Calculated properties

* Mn₅TeCl₉ (P3̄m1), (0001) facet, alternative termination: r²SCAN+rVV10 surface energy per unit area 0.1 J m⁻²
* CoTiW₂S₆ (Pbcm): r²SCAN+rVV10 volume per atom 16 Å³ per atom
* Y6Rh5Cu (Cmmm): DFT-r2SCAN formation energy from the elements -0.8 eV/atom
* La₃GdRuI₅ (P1): DFT-r2SCAN formation energy from the elements -1.3 eV/atom
* Cu₃MgGeTc₃O₁₂ (R3): r²SCAN+U crystallographic density Dx 6.27 g/cm³, energy relative to competing phases 85 meV per atom
* YInTiO5 (Pnma): DFT-r2SCAN volume per atom 13 Å³ per atom
* BaTi₂PdAs₄ (Cmcm): DFT-r2SCAN formation energy from the elements -0.9 eV/atom
* Cu₁₈Zn₂O₁₅ (I4₁/a): r²SCAN+rVV10 volume per atom 12 Å³ per atom
* Fe₆Ga₂B (Pnnm): revTPSS largest atomic magnetic moment 1.93 Bohr magnetons, saturation magnetization 1.38 T, abs(P(EF)) 42 %, E(lowest non-FM order) − E(FM) 47 meV per magnetic atom
* HoFe₄Al₈ (I4/mmm): DFT-r2SCAN compression modulus 120 GPa
* CoGeNS2 (P21): r²SCAN+rVV10 net magnetization 0.0 μB/atom
* La₃ZrN₄ (P1̄): DFT-r2SCAN volume per atom 16 Å³ per atom
* Sc₇HfO₄N₄ (R3̄m): DFT-r2SCAN formation energy from the elements -2.7 eV/atom
* TiWN₂ (P6₃/mmc): DFT-r2SCAN G 163 GPa, elastic modulus 420 GPa
* MgBeTe₂ (I4̄2d): the RPA on formation and cohesion (on r²SCAN's orbitals) formation energy E_f at the RPA level -0.80 eV/atom, cohesive energy E_coh from ACFDT-RPA 3.04 eV/atom
* Cr₃GeC (Cmcm), j: 0.57, double counting: fixed, bands: pbesol, kelvin: 600: PBEsol+DMFT at 600 K with J = 0.57 eV and a fixed double counting magnetic-ion character at the poorer band edge in DMFT, set to 0 if gapless or if a wide band determines the gap 0.00 %